| formula | symmetry | system | functional | remark | VBM depth below vacuum [eV] |
|---|---|---|---|---|---|
| TaNbWS6 | Cm | sheet, 2 layers | r²SCAN+rVV10 | doubtful | 5.99 |
| AgNaClBr | R3m, no. 160 | (11$\bar{2}$0) face, 4.1 Å thick film | PBE | - | 6.55 |
| Sb$_4$SeTe$_5$ | C2/m, no. 12 | (0 1 0) face, 4.2 Å thick film | revPBE | - | 4.61 |
| CdZn4Te5 | I-4m2 | (100) surface, 4.4 Å film | PBE | - | 5.32 |